W<sub>4</sub>VGe<sub>2</sub>Si<sub>8</sub> (Fmm2, #42), neutral germanium on the tungsten site (next to 3 Ge and 7 Si), 45-atom supercell by r2SCAN → average nearest-neighbor outward relaxation at the defect site 0.073 angstrom, largest atomic shift in the host crystal 0.203 angstrom
chalcopyrite cadmium silicon arsenide, silver at the silicon position, 1 out of 8 by OFR2 (remark: doubtful: it includes the strain energy of another functional's geometry) → substitution energy E<sub>sub</sub> 2.18 eV
V (Im-3m), Ag substituting for V, 1 in 54 by LDA+SOC (remark: doubtful) → substitution energy E<sub>sub</sub> 0.59 eV
Ni<sub>14</sub>PdCo (Amm2, #38), neutral nickel vacancy (site 4 of 7), 48-atom supercell by r2SCAN → DOS near E<sub>F</sub> (about ±0.4 eV) 1.139 states/eV per atom, spin polarization P close to the Fermi level -74.17 %, maximum local spin moment 2.043 Bohr magnetons
scheelite strontium tungstate, platinum at the tungsten position, 25% Pt doping by DD-PBE0 → theoretical widest DOS gap near the Fermi level E<sub>F</sub> 3.229 eV, theoretical HOMO-LUMO energy gap ΔE<sub>HL</sub> 3.229 eV, cell spin magnetic moment 2 Bohr magnetons, maximum local spin moment 0.556 Bohr magnetons
TiVRuSn (F-43m), (110) surface, 4.4 Å film by LDA → vacuum work function 4.41 eV
PtAcI, neutral actinium vacancy in a sheet, 24-atom supercell by HSE06 (remark: doubtful) → vacuum work function 4.75 eV
Nb<sub>4</sub>BaLi<sub>3</sub>O<sub>12</sub> (Im-3, #204), neutral lithium vacancy, 40-atom cell, chemical potentials of the pure elements by HSE06 (remark: doubtful: it includes the strain energy of another functional's geometry) → defect formation energy 1.78 eV